DFT results

Si$_{3}$N$_{4}$(0001) (β phase, NH$_{2}$: 6.0 nm⁻², NH: 6.0 nm⁻²), Si atom (in C4H13N2Si; bonded to H and 2 N, and to N of the surface) of the adsorbed product of the step N-SiH2(NEt2)* + NH2 → N-SiH(NH2)(NEt2)* + H (earlier: SiH2(NEt2)2 binds at N-H and loses NEt2 as HNEt2), coverage 0.67 per nm² by HSE06 ΔSCF on r²SCAN+rVV10 geometries (remark: its lab check passed, but had no case like this; the product may have lower forms) -> E$_{B}$(Si 2p3/2) (adsorbate-free surface E$_{vac}$ = 0, calibrated to one experimental line) 105.13 eV, ΔE$_{B}$(Si 2p3/2) relative to the substrate line 0.45 eV